Calculated properties

According to PBEsol ΔSCF on HSE06 geometries, a Si atom (bonded to 1 O at 1.62 Å, 1 N at 1.75 Å and 2 Si at 2.30 to 2.39 Å; 1.8 Å from the defect's centre; 0.8 Å into the Si0.75Ge0.25 from the interface) at an N dangling bond (backed by two Si) (charge 0; spin moment 1 μB; 0.2 Å into the Si0.75Ge0.25 from the interface) in a stack of nitrided SiO₂ on Si₀.₇₅Ge₀.₂₅(110) strained to the Si lattice constant (remark: atoms' shifts narrowly missed their lab check; one small model of the interface; the mean of any spin-split line; the defect has rebonded away from its first site; the frozen core made Si's shifts 12% too large in test molecules) has a ΔEB(Si 2p) relative to the same atom in the defect-free system of 0.70 eV.
According to PBEsol ΔSCF on HSE06 geometries, a Si atom (bonded to 3 O at 1.60 to 1.65 Å and 1 Cl at 2.01 Å; bonded to the added Cl; 4.6 Å into the amorphous SiO2 from the interface at the Si face (0001) of 4H-SiC) at a Si dangling bond (backed by three O) with added Cl (charge 0; 5.0 Å into the amorphous SiO2 from the interface at the Si face (0001) of 4H-SiC) in a stack of 4H-SiC with SiO₂ films on its polar faces (remark: atoms' shifts narrowly missed their lab check; one small model of the interface; the frozen core made Si's shifts 12% too large in test molecules) has a ΔEB(Si 2p) relative to the same atom in the defect-free system of 0.66 eV, an initial-state component of the Si 2p CLS vs. the same atom in the defect-free cell of 0.79 eV and a final-state relaxation contribution to the Si 2p BE shift vs. the same atom with no defect of -0.13 eV.